Simulation summary

* Ge2MgO5 (C2/c), (110) face, outermost layer O, subsurface MgGeO: DFT (r2SCAN) outer atoms move out from slab middle (O) 0.43 Å
* C10H20CaN2O8S2 (P-1), (011) face, outermost layer O, subsurface 2 H: r²SCAN+rVV10 outer atoms move out from slab middle (O) 0.01 Å
* marcasite-type FeSe2 (Pnnm), (101) surface, ending in Se over Fe: DFT (r2SCAN) outer atoms move out from slab middle (Se) -0.07 Å
* Ag2CaMg2Sn2 (R-3m), (0001) face, outermost layer a half layer of Ca, subsurface Sn: DFT (r2SCAN) outer atoms move out from slab middle (Ca) -0.49 Å
* Al3HfRh4 (R-3m), (10-11) face, outermost layer a half layer of Al, subsurface Rh and Al: DFT (r2SCAN) outer atoms move out from slab middle (Al) -0.33 Å
* B4S7Sr (Pmn2_1), (110) face, outermost layer B, subsurface S: DFT (r2SCAN) outer atoms move out from slab middle (B) -0.44 Å
* In5Y3 (Cmcm), (111) face, outermost layer In, subsurface In and Y: DFT (r2SCAN) outer atoms move out from slab middle (In) -0.08 Å
* chalcopyrite GeSb2Zn, (101) face, outermost layer a half layer of Sb, subsurface Zn, Sb and Ge: r²SCAN+rVV10 outer atoms move out from slab middle (Sb) -0.18 Å
* Ca2Se3Sn (P-3m1), (10-12) face, outermost layer Ca2Se3Sn, subsurface Ca2Se3Sn: r²SCAN+rVV10 outer atoms move out from slab middle (Se) 0.00 Å, outer atoms move out from slab middle (Ca) -0.09 Å, outer atoms move out from slab middle (Sn) -0.07 Å
* hexagonal PtSn, (0001) face, outermost layer a half layer of Sn, subsurface Pt: DFT (r2SCAN) outer atoms move out from slab middle (Sn) -0.15 Å
* IrMoTa6 (I4/mmm), (114) face, outermost layer IrMoTa6, subsurface IrMoTa6: DFT (r2SCAN) outer atoms move out from slab middle (Ta) -0.03 Å, outer atoms move out from slab middle (Ir) -0.22 Å, outer atoms move out from slab middle (Mo) -0.14 Å
* Ca5Pt2 (C2/c), (100) surface, ending in Ca over Pt: DFT (r2SCAN) outer atoms move out from slab middle (Ca) -0.10 Å
* Co2Ge2Y (I4/mmm), (103) face, outermost layer Co, subsurface Ge: DFT (r2SCAN) outer atoms move out from slab middle (Co) -0.39 Å
* Eu2In (Pnma), (001) surface, ending in Eu over In: DFT (r2SCAN) outer atoms move out from slab middle (Eu) 0.02 Å
* PbTaS2 (P63/mmc), (10-10) surface, ending in Ta over Pb2S4: DFT (r2SCAN) outer atoms move out from slab middle (Ta) -0.31 Å
* BaS3 (barium trisulfide) (P-42_1m), (101) face, outermost layer S, subsurface Ba: r²SCAN+rVV10 outer atoms move out from slab middle (S) 0.02 Å
* Mo3W (C2/m), (100) face, outermost layer Mo3W, subsurface Mo3W: DFT (r2SCAN) outer atoms move out from slab middle (Mo) -0.08 Å, outer atoms move out from slab middle (W) -0.09 Å
* IOF3 (P212121), (011) surface, ending in F over F and F: r²SCAN+rVV10 outer atoms move out from slab middle (F) 0.10 Å
* Ba2CaF2O2 (I4/mmm), (001) face, outermost layer F, subsurface Ba: DFT (r2SCAN) outer atoms move out from slab middle (F) -0.05 Å
* FeCo3Ga2 (P-3m1), (10-10) surface, ending in FeCo2Ga over Co2Ga2: DFT (r2SCAN) outer atoms move out from slab middle (Fe) -0.11 Å, outer atoms move out from slab middle (Co) -0.12 Å, outer atoms move out from slab middle (Ga) 0.03 Å
* HgMg3Se4 (Pmn2_1), (110) face, outermost layer HgSe, subsurface MgSe: r²SCAN+rVV10 outer atoms move out from slab middle (Se) 0.11 Å, outer atoms move out from slab middle (Hg) -0.54 Å
* AsHoPd (Pnma), (210) face, outermost layer As, subsurface Ho: DFT (r2SCAN) outer atoms move out from slab middle (As) 0.05 Å
* Zn2WO4 (C2/c), (010) surface, ending in 2 O over 2 Zn: r²SCAN+U outer atoms move out from slab middle (O) -0.01 Å
* CeClTe (Pnma), (101) face, outermost layer CeTe, subsurface Te: r²SCAN+rVV10 outer atoms move out from slab middle (Ce) -0.35 Å, outer atoms move out from slab middle (Te) 0.24 Å
* IrO6PtSr2 (C2/m), (100) face, outermost layer Sr, subsurface O: DFT (r2SCAN) outer atoms move out from slab middle (Sr) -0.45 Å
* MnPd3Pt2 (Cmmm), (131) face, outermost layer MnPd3Pt2, subsurface MnPd3Pt2: DFT (r2SCAN) outer atoms move out from slab middle (Pd) 0.01 Å, outer atoms move out from slab middle (Pt) -0.05 Å, outer atoms move out from slab middle (Mn) -0.03 Å
* CrB-type strontium monogermanide, (001) face, outermost layer a half layer of SrGe, subsurface SrGe: DFT (r2SCAN) outer atoms move out from slab middle (Sr) -0.01 Å, outer atoms move out from slab middle (Ge) -0.15 Å
* AgBSe2 (P-1), (001) surface, ending in Se over Se and B: r²SCAN+rVV10 outer atoms move out from slab middle (Se) 0.03 Å
* BaMg2P2 (I4/mmm), (103) face, outermost layer Mg, subsurface P: DFT (r2SCAN) outer atoms move out from slab middle (Mg) -0.03 Å
* Al3Ba10Ge7 (P6_3/mcm), (10-10) face, outermost layer 2 Ge, subsurface 2 Ba: DFT (r2SCAN) outer atoms move out from slab middle (Ge) -0.29 Å
* K2Be(SeO4)2·2H2O (P2_1/c), (110) face, outermost layer OH (out of O3H3), subsurface H (out of SeH), O (out of O2H), OH (out of O2H), Se (out of SeH), O2H2 (out of O3H3) and 2 O: DFT (r2SCAN) outer atoms move out from slab middle (H) -0.79 Å, outer atoms move out from slab middle (O) -0.06 Å
* Al2ScY (P4/mmm), (102) face, outermost layer Al, subsurface YSc: DFT (r2SCAN) outer atoms move out from slab middle (Al) -0.12 Å